{"compound": "NaTl2Sn", "space_group": "Fm-3m", "method": "r²SCAN", "ρ_calc [g cm⁻³]": 8.17, "atomisation energy per atom [eV/atom]": 2.21, "density of states at the Fermi level [per eV per atom]": 0.399}
{"compound": "rhombohedral Cs3LaF6", "space_group": "R-3, No. 148", "method": "r²SCAN", "ρ_calc [g cm⁻³]": 4.18, "E_hull (compound itself excluded from the hull) [meV/atom]": 31, "atomisation energy per atom [eV/atom]": 4.63}
{"compound": "tetragonal Sr2CaMgSn2", "space_group": "P-4m2, No. 115", "method": "r2SCAN+rVV10", "ρ_calc [g cm⁻³]": 4.05, "E_hull (compound itself excluded from the hull) [meV/atom]": 29, "atomisation energy per atom [eV/atom]": 3.20}
{"compound": "rhombohedral IrTe3", "space_group": "R-3c, No. 167", "expt.": "IrTe3 (phase not stated): density = 9.5 g/cm³ (298 K)", "method": "rev-vdW-DF2", "ρ_calc [g cm⁻³]": 9.51, "E_hull (compound itself excluded from the hull) [meV/atom]": 27, "density of states at the Fermi level [per eV per atom]": 0.40}
{"compound": "beta-tin-type InSb", "expt.": "InSb (F-43m): density = 5.77 g/cm³ (300 K); InSb (zincblende, F-43m): cohesive energy = 128 kcal/mol", "method": "r²SCAN", "ρ_calc [g cm⁻³]": 7.12, "E_hull (compound itself excluded from the hull) [meV/atom]": 212, "atomisation energy per atom [eV/atom]": 2.51, "density of states at the Fermi level [per eV per atom]": 0.38}
{"compound": "trigonal LiCuIn2O4", "space_group": "P-3m1, No. 164", "method": "r²SCAN", "ρ_calc [g cm⁻³]": 6.18, "E_hull (compound itself excluded from the hull) [meV/atom]": 29, "atomisation energy per atom [eV/atom]": 4.33}
{"compound": "orthorhombic PtSnS", "space_group": "Pca2_1, No. 29", "expt.": "PtSnS (orthorhombic): density = 10.06 g/cm³ (X-ray density)", "method": "r2SCAN+rVV10", "ρ_calc [g cm⁻³]": 9.94, "E_hull (compound itself excluded from the hull) [meV/atom]": -118, "atomisation energy per atom [eV/atom]": 4.90}
{"compound": "monoclinic HgTe2O5", "space_group": "P2_1, No. 4", "method": "r2SCAN+rVV10", "ρ_calc [g cm⁻³]": 7.10, "E_hull (compound itself excluded from the hull) [meV/atom]": 78, "atomisation energy per atom [eV/atom]": 3.40}
{"compound": "trigonal CaCuI", "space_group": "P-3m1, No. 164", "method": "rev-vdW-DF2", "ρ_calc [g cm⁻³]": 4.41, "E_hull (compound itself excluded from the hull) [meV/atom]": 81, "density of states at the Fermi level [per eV per atom]": 0.27}
{"compound": "monoclinic Na2ZnGeS4", "space_group": "Pc, No. 7", "method": "r²SCAN", "ρ_calc [g cm⁻³]": 2.80, "E_hull (compound itself excluded from the hull) [meV/atom]": 20, "atomisation energy per atom [eV/atom]": 3.39}
{"compound": "tetragonal AgFe2GaTe4", "space_group": "I-42m, No. 121", "method": "r2SCAN+rVV10", "ρ_calc [g cm⁻³]": 5.77, "E_hull (compound itself excluded from the hull) [meV/atom]": 86, "atomisation energy per atom [eV/atom]": 3.37}
{"compound": "rhombohedral NbSeBr", "space_group": "R3m, No. 160", "method": "r2SCAN+D4", "ρ_calc [g cm⁻³]": 6.14, "E_hull (compound itself excluded from the hull) [meV/atom]": 46}
{"compound": "monoclinic LiZr2N3", "space_group": "C2/m, No. 12", "method": "r²SCAN", "ρ_calc [g cm⁻³]": 5.45, "atomisation energy per atom [eV/atom]": 6.21}
{"compound": "trigonal Rb3BrF", "space_group": "P3m1, No. 156", "method": "optB86b-vdW", "ρ_calc [g cm⁻³]": 3.01, "density of states at the Fermi level [per eV per atom]": 0.179}
{"compound": "tetragonal LiAgBr2", "space_group": "P4/mmm, No. 123", "method": "r²SCAN", "ρ_calc [g cm⁻³]": 4.93, "E_hull (compound itself excluded from the hull) [meV/atom]": 22, "atomisation energy per atom [eV/atom]": 2.85}
{"compound": "DyWN2", "space_group": "P63/mmc", "method": "r²SCAN", "ρ_calc [g cm⁻³]": 13.43, "E_hull (compound itself excluded from the hull) [meV/atom]": 320, "density of states at the Fermi level [per eV per atom]": 0.40}